Simulation summary

formula & space group & theory & remark & result \\
\hline
MnPd$_6$In intermetallic & P4/mmm & WC & doubtful: it includes the strain energy of another functional's geometry & formation energy -0.31 eV/atom \\
Rh$_2$Pt$_3$ intermetallic & R$\bar{3}$m & r2SCAN & - & atomic volume 14.7 Å³ per atom \\